Calculated properties

Ba2Ta2S7 (C2/m) / r2SCAN+rVV10 / electron density of states mass: 1.8 m_e / effective density of conduction states at 300 K: 6.1e+19 per cm³ / distance to the next conduction band: 0.13 eV / hole mass: 2.1 m_e / hole density of states mass: 2.6 m_e / effective density of valence states at 300 K: 1.1e+20 per cm³
Mo4Ta5 (I4/mmm) / r2SCAN / bulk modulus: 233 GPa
GaNb14Ta (P4/mmm) / r2SCAN / field gradient Vzz (Ga): -0.24 ×10²¹ V/m² / field gradient's asymmetry (Ga): 0.00 / quadrupole coupling size (Ga): 1.01 MHz / highest NQR line (Ga): 0.503 MHz
CrW (Imma) / r2SCAN / mean Bader basin volume (W): 16.8 Å³ / mean Bader basin volume (Cr): 11.1 Å³
AlY2 (Cmcm) / r2SCAN / colour CIELAB (L*): 81 / colour CIELAB (a*): -3 / colour CIELAB (b*): 1 / colour CIELAB (C*): 3
C13H9N3O6S2 (P-1) / r2SCAN+rVV10 shifted to the HSE06 gap / refractive index at 589 nm (nearly perpendicular to the bc plane): 1.82 / refractive index at 589 nm (at 45° from b): 2.13 / refractive index at 589 nm (at 38° from c): 2.24
PaHICl (R3m) / r2SCAN+rVV10 / spin polarisation of current: 100 %
K2RaU2O7 (I4/mmm) / r2SCAN+U / net moment: 0.00 μB per atom
InMnO6Ta (P4_2nm) / r2SCAN+U / bulk modulus: 222 GPa
Al5Cu2Y (Immm) / r2SCAN / elastic constant (C11): 181 GPa / elastic constant (C12): 60.6 GPa / elastic constant (C13): 53.8 GPa / elastic constant (C22): 204 GPa / elastic constant (C23): 61.4 GPa / elastic constant (C33): 181 GPa
Ti4IrZn (P4/mmm) / r2SCAN / mean interband ε2 from 800 to 2500 nm: 30
AgAuSc3 (Cmcm) / r2SCAN / elastic constant (C11): 131 GPa / elastic constant (C12): 71.9 GPa / elastic constant (C13): 58.0 GPa / elastic constant (C22): 109 GPa / elastic constant (C23): 72.0 GPa / elastic constant (C33): 132 GPa